crystal, case, functional, D(E) averaged from about 0.4 eV below to about 0.4 eV above E_F [states/eV per atom]
copper, "neutral interstitial O atom, cell size N_atoms = 27", PBE+D3(BJ), 0.269